Simulation summary

formula	case	functional	remark	CQ(²⁵Mg) [MHz]	electric field gradient asymmetry parameter	N↑ − N↓ in the atom's Voronoi cell [electrons]	Ns↑ − Ns↓ in the atom's PAW sphere [electrons]	integrated p spin density inside the atomic PAW sphere [electrons]	d-projected spin magnetization within the atom's PAW sphere [electrons]
MgO (magnesium oxide)	N–N defect pair (N_O–N_O), charge +1, spin 1/2, about D2h symmetry, nucleus: Mg with 4 O at 1.95 to 2.20 Å and 2 N at 1.97 Å, 1.97 Å from the atom with the most spin, mean of 2 alike	HSE	this charge is never the stable one	16.2	0.14	-0.002	-0.001	-0.002	-0.001